{"compound": "NbSi2", "space_group": "P6222", "system": "B on Si's site", "method": "RPBE", "remark": "not checked against measurements", "E_f − E_f,min for B sites, Nb-rich limit bounded by zero native defect formation energy [eV]": 0.00, "E_f − E_f,min for B sites, Si-rich limit bounded by zero native defect formation energy [eV]": 1.53, "defect formation energy relative to the lowest-energy B site, with chemical potentials halfway between their extremes [eV]": 0.48}
{"compound": "Ru (ruthenium metal)", "space_group": "No. 194", "system": "boron interstitial (B(i))", "method": "DFT (PBEsol)", "remark": "not checked against measurements", "site energy of B relative to its most favourable site, E_f − E_f,min [eV]": 0.00}
{"compound": "CuAl2", "space_group": "I4/mcm", "system": "interstitial B", "method": "r2SCAN meta-GGA", "remark": "not checked against measurements", "E_f − E_f,min for B sites, Cu-rich limit bounded by zero native defect formation energy [eV]": 0.00, "E_f − E_f,min for B sites, Al-rich limit bounded by zero native defect formation energy [eV]": 0.20, "defect formation energy relative to the lowest-energy B site, with chemical potentials halfway between their extremes [eV]": 0.00}
{"compound": "MoSi2", "space_group": "I4/mmm", "system": "interstitial B", "method": "r2SCAN meta-GGA", "remark": "not checked against measurements; may not be converged with the cell's size", "E_f − E_f,min for B sites, Mo-rich limit bounded by zero native defect formation energy [eV]": 2.05, "E_f − E_f,min for B sites, Si-rich limit bounded by zero native defect formation energy [eV]": 0.00, "defect formation energy relative to the lowest-energy B site, with chemical potentials halfway between their extremes [eV]": 0.57}
{"compound": "TiSi2 (titanium disilicide)", "space_group": "No. 70", "system": "boron interstitial (B(i)), with a the shortest axis and c the longest", "method": "DFT (PBEsol)", "remark": "not checked against measurements", "E_f − E_f,min for B sites, Ti-rich limit bounded by zero native defect formation energy [eV]": 0.00, "E_f − E_f,min for B sites, Si-rich limit bounded by zero native defect formation energy [eV]": 0.00, "defect formation energy relative to the lowest-energy B site, with chemical potentials halfway between their extremes [eV]": 0.00}
{"compound": "RuSi (ruthenium monosilicide)", "space_group": "No. 221", "system": "boron interstitial (B(i))", "method": "RPBE", "remark": "not checked against measurements", "E_f − E_f,min for B sites, Ru-rich limit bounded by zero native defect formation energy [eV]": 1.36, "E_f − E_f,min for B sites, Si-rich limit bounded by zero native defect formation energy [eV]": 0.37, "defect formation energy relative to the lowest-energy B site, with chemical potentials halfway between their extremes [eV]": 0.74}
{"compound": "VSi2 (vanadium disilicide)", "space_group": "No. 180", "system": "boron interstitial (B(i))", "method": "r2SCAN meta-GGA", "remark": "not checked against measurements", "E_f − E_f,min for B sites, V-rich limit bounded by zero native defect formation energy [eV]": 0.77, "E_f − E_f,min for B sites, Si-rich limit bounded by zero native defect formation energy [eV]": 0.00, "defect formation energy relative to the lowest-energy B site, with chemical potentials halfway between their extremes [eV]": 0.00}
{"compound": "PtSi", "space_group": "Pnma", "system": "interstitial B", "method": "r2SCAN meta-GGA", "remark": "not checked against measurements; the crystal distorts easily, so it may depend on the cell; a host atom left its site as it relaxed", "E_f − E_f,min for B sites, Pt-rich limit bounded by zero native defect formation energy [eV]": 1.99, "E_f − E_f,min for B sites, Si-rich limit bounded by zero native defect formation energy [eV]": 2.06, "defect formation energy relative to the lowest-energy B site, with chemical potentials halfway between their extremes [eV]": 1.79}
{"compound": "Cu (copper)", "space_group": "No. 225", "system": "boron interstitial (B(i))", "method": "RPBE", "remark": "not checked against measurements", "site energy of B relative to its most favourable site, E_f − E_f,min [eV]": 0.00}
{"compound": "Au", "space_group": "Fm-3m", "system": "interstitial B", "method": "RPBE", "remark": "not checked against measurements", "site energy of B relative to its most favourable site, E_f − E_f,min [eV]": 0.00}
{"compound": "NiSi2 (nickel disilicide)", "space_group": "No. 225", "system": "boron-for-nickel substitution (B(Ni))", "method": "RPBE", "remark": "not checked against measurements; the real crystal may never be dilute in its defects", "E_f − E_f,min for B sites, Ni-rich limit bounded by zero native defect formation energy [eV]": 0.74, "E_f − E_f,min for B sites, Si-rich limit bounded by zero native defect formation energy [eV]": 0.00, "defect formation energy relative to the lowest-energy B site, with chemical potentials halfway between their extremes [eV]": 0.00}
{"compound": "CoSi (cobalt monosilicide)", "space_group": "No. 198", "system": "off-center substitutional B at the Co site", "method": "RPBE", "remark": "not checked against measurements", "E_f − E_f,min for B sites, Co-rich limit bounded by zero native defect formation energy [eV]": 3.87, "E_f − E_f,min for B sites, Si-rich limit bounded by zero native defect formation energy [eV]": 0.42, "defect formation energy relative to the lowest-energy B site, with chemical potentials halfway between their extremes [eV]": 2.14}
{"compound": "Al (aluminum)", "space_group": "No. 225", "system": "boron interstitial (B(i))", "method": "RPBE", "remark": "not checked against measurements", "site energy of B relative to its most favourable site, E_f − E_f,min [eV]": 0.00}
{"compound": "Mo3Si (trimolybdenum silicide)", "space_group": "No. 223", "system": "boron-for-silicon substitution (B(Si))", "method": "DFT (PBEsol)", "remark": "not checked against measurements", "E_f − E_f,min for B sites, Mo-rich limit bounded by zero native defect formation energy [eV]": 0.00, "E_f − E_f,min for B sites, Si-rich limit bounded by zero native defect formation energy [eV]": 0.83, "defect formation energy relative to the lowest-energy B site, with chemical potentials halfway between their extremes [eV]": 0.00}
{"compound": "RhSi (rhodium silicide)", "space_group": "No. 62", "system": "boron interstitial (B(i))", "method": "DFT (PBEsol)", "remark": "not checked against measurements", "E_f − E_f,min for B sites, Rh-rich limit bounded by zero native defect formation energy [eV]": 1.70, "E_f − E_f,min for B sites, Si-rich limit bounded by zero native defect formation energy [eV]": 0.00, "defect formation energy relative to the lowest-energy B site, with chemical potentials halfway between their extremes [eV]": 0.20}
{"compound": "Al3Sc (scandium trialuminide)", "space_group": "No. 221", "system": "boron-for-aluminum substitution (B(Al))", "method": "RPBE", "remark": "not checked against measurements", "E_f − E_f,min for B sites, Al-rich limit bounded by zero native defect formation energy [eV]": 0.97, "E_f − E_f,min for B sites, Sc-rich limit bounded by zero native defect formation energy [eV]": 0.23, "defect formation energy relative to the lowest-energy B site, with chemical potentials halfway between their extremes [eV]": 0.60}